First-principles data

We ran r2SCAN+rVV10 on the point defect Te<sub>Br</sub> in titanium oxybromide (#59) (doped with 12.5% tellurium) and found that its cell parameter a is 3.384 Å, its cell parameter along the b axis is 4.007 Å, its unit cell dimension c is 8.166 Å, its average distance from the dopant site to its 2 nearest neighbors is 2.627 Å and its relative variation of the volume per atom is 3.299 %. We ran vdW-DF on the (100) facet of Hf1 Ni1 Si2 (#31) (d<sub>slab</sub> = 5.7 Å) and found that its mean density of states in a window of roughly ±0.2 eV centred on E<sub>F</sub> is 0.604 states/eV per atom. When Co1 Ge2 Rh1 V2 (#31) is calculated with PBEsol, the mean density of states in a window of roughly ±0.4 eV centred on E<sub>F</sub> is 0.936 states/eV per atom. When Al1 Ga2 O6 Sc1 (#8) is calculated with MACE-MPA-0 (machine-learned potential), the G<sub>Hill</sub> is 35.82 GPa, the Young's modulus (Voigt–Reuss–Hill average) is 98.80 GPa, the highest Gamma-point phonon wavenumber of the calculated cell is 727.4 cm⁻¹, the alloy formation enthalpy from the Cm parent compounds ScGa<sub>3</sub>O<sub>6</sub> and ScAl<sub>3</sub>O<sub>6</sub> is -7.921 meV/atom, the VRH Poisson's ratio is 0.379 and the polycrystalline longitudinal sound velocity is 6.211 km/s. We ran SevenNet-0 (machine-learned potential) on Cd2 Mg1 O3 (#8) and found that its volume is 15.3 Å^3/atom. We ran PBE on the point defect O<sub>N</sub> in Cs3 N2 Y3 (#189) (1-in-6 replacement) and found that its cell parameter a is 6.969 Å, its unit cell dimension c is 7.437 Å, its average distance from the dopant site to its 3 nearest neighbors is 2.294 Å and its relative variation of the volume per atom is -1.715 %. When As5 Ga3 In3 P1 (#8) is calculated with PBEsol, the average distance between As and its 4 nearest neighbours is 2.548 Å and the average distance between P and its 4 nearest neighbours is 2.465 Å. We ran r2SCAN+D3(BJ) on a substitutional vanadium impurity at the Sn site in Hf1 S4 Sn1 (#164) (1-in-4 replacement) and found that its computed maximum bandgap in the neighbourhood of the Fermi energy is 0.295 eV and its computed energy of the lowest unoccupied state relative to the highest occupied state is 0.000 eV. We ran PBE on the neutral point defect V<sub>O</sub> (site 2 of 4) in Mn1 O8 Ti3 (#186) (24 atoms/cell) and found that its computed maximum bandgap in the neighbourhood of the Fermi energy is 1.043 eV and its computed energy of the lowest unoccupied state relative to the highest occupied state is 0.000 eV. When Cl4 Mg1 Zn1 (#7) is calculated with LAK (remark: doubtful), the direction-averaged hole mass m<sub>h</sub> (harmonic mean) is 1.666 m0. We ran LDA on the neutral point defect Si<sub>Ru</sub> in La1 Ru2 Si2 (#139) (25 atoms/cell) and found that its mean density of states in a window of roughly ±0.4 eV centred on E<sub>F</sub> is 0.580 states/eV per atom. When an ultrathin sheet of Mo1 Te4 W1 (#8) (3L) is calculated with HSE06 (remark: doubtful), the ionization potential (IP) is 4.98 eV.